{"compound": "monoclinic ZrO2", "space_group": "P21/c", "system": "Hf on Zr's site next to a vacancy of Zr", "method": "HSE06", "remark": "the host may rearrange around Hf_Zr–v_Zr(0); Hf_Zr–v_Zr can rearrange into a lower defect; the host may rearrange around v_Zr(0); v_Zr can rearrange into a lower defect", "complex binding energy for Fermi level at the host's own trapped hole's level (positive means attraction) [eV]": 0.01, "complex binding energy for neutral defects (positive means attraction) [eV]": 0.01}
{"compound": "zinc-blende Si0.5Ge0.5", "space_group": "No. 216", "system": "vacancy-vacancy pair (VSi–VSi), ordered mixed crystal", "method": "HSE06", "remark": "v_Si–v_Si(0) can rearrange into a lower defect; v_Si–v_Si can rearrange into a lower defect", "complex binding energy for v_Si (q = 0) + v_Si (q = 0) ⇌ (v_Si–v_Si) (q = 0) (positive means attraction) [eV]": 0.87}
{"compound": "alpha-quartz SiO2", "system": "hafnium-boron pair (HfSi–BSi)", "method": "r²SCAN", "remark": "the host may rearrange around B_Si–Hf_Si(+1)", "complex binding energy for B_Si (q = +1) + Hf_Si (q = 0) ⇌ (B_Si–Hf_Si) (q = +1) (positive means attraction) [eV]": 0.36}
{"compound": "zircon (ZrSiO4)", "system": "vacancy-vacancy pair (VSi–VO)", "method": "r²SCAN", "remark": "v_O–v_Si can rearrange into a lower defect; v_Si can rearrange into a lower defect", "complex binding energy for v_O (q = +2) + v_Si (q = -4) ⇌ (v_O–v_Si) (q = -2) (positive means attraction) [eV]": 5.67, "complex binding energy for v_O (q = +1) + v_Si (q = -4) ⇌ (v_O–v_Si) (q = -3) (positive means attraction) [eV]": 3.51}